* LaZnAl [C2/m]: MACE-MPA-0 (machine-learned potential) cell volume per atom 24 A^3/atom
* wurtzite zinc telluride, ε_[11-20] = +0.75%, uniaxial: PBEsol elastic strain energy 0.283 meV per atom, uniaxial stress (tension positive) 0.482 GPa
* tetragonal ordered Ge0.5Si0.5C [P-4m2], P = 5 GPa: HSE06 calculated energy band gap 2.3 eV
* monoclinic Zr2NbCN [C2]: r²SCAN+SOC formation energy per atom -1.1 eV/atom
* W2NbC2Si [Cm]: PBEsol bulk modulus B_0 250 GPa
* ScAgCd2 [Fm-3m]: HSE03 calculated energy band gap 0.0 eV
* orthorhombic Na2CdCl4 [Cmmm], same cell size and shape as Na2CdBr4: PBEsol+D3(BJ) (remark: without LO-TO splitting) top zone-centre optical mode 209 cm^-1
* tetragonal Fr2BaCl4 [I4/mmm]: HSE06 (remark: without LO-TO splitting) top zone-centre optical mode 214 cm^-1
* cubic AgPbSb [F-43m]: HLE16 (remark: doubtful: the gap is so narrow that the bands may be inverted) orientationally averaged effective hole mass (harmonic average) 0.373 m₀
* tetragonal Pb2CdSnTe4 [P4mm]: PET-OMAD-S (machine-learned potential) cell volume per atom 31 A^3/atom
* orthorhombic ordered Cd0.25Zn0.75S [Amm2], biaxially strained by +1.6% in the (001) plane, cell otherwise fixed: r²SCAN minimum optical phonon frequency ω_min at the Γ point (imaginary modes negative) 54.95 cm^-1, ε_∞ (isotropic average) 5.481, direction-averaged n(0) 2.341
* HgScAu2Si2 [P-6m2]: OFR2 density of states N(E) averaged over approximately E_F ± 0.2 eV 0.311 states/eV per atom
* rhombohedral Ba2Pt [R-3m]: HSE06 (remark: doubtful: it includes the strain energy of another functional's geometry) formation energy per atom -0.7 eV/atom
* RuPdSi [F-43m]: RPA@r²SCAN formation energy per atom -0.3 eV/atom
* GaAl2PAs2 [I-4m2]: GW (G0W0@PBE) calculated energy band gap 2.0 eV
* tetragonal CuAuAgIn [I-4m2]: HSE06 calculated energy band gap 0.0 eV
* rhombohedral PtRu [R-3m]: PET-OMat-S (machine-learned potential) cell volume per atom 15 A^3/atom
* SnGeO4 [I-4m2], -1% biaxial strain in the (001) plane: SCAN+rVV10 elastic strain energy 2.517 meV per atom, average of the two in-plane principal stresses (tension taken as positive) -2.794 GPa
* monoclinic SbH (antimony monohydride) [P21/m]: rev-vdW-DF2 (remark: doubtful) cell volume per atom 21 A^3/atom
* SnSi9 [R3m]: PET-MAD-S 1.6 (machine-learned potential) C44 43.30 GPa, Hill-averaged Poisson ratio 0.246, estimated Vickers hardness (empirical correlation) 7.375 GPa, polycrystalline longitudinal elastic wave velocity v_l 7.101 km/s, shear sound speed (polycrystalline) 4.122 km/s, θ_D from elastic constants 490.0 K
* LiAgZnIn [F-43m]: r²SCAN calculated energy band gap 0.0 eV
* tetragonal VPt [P4/mmm]: OFR2 ⟨v_F⟩ 4.643 10⁵ m/s, energy relative to the Pmma phase -11.47 meV per atom
* orthorhombic ordered Ta3Mo0.5W1.5 [Amm2]: PBEsol minimum optical phonon frequency ω_min at the Γ point (imaginary modes negative) 79.01 cm^-1
* trigonal Ni9InSb2 [P-3m1]: rVV10 cell volume per atom 13 A^3/atom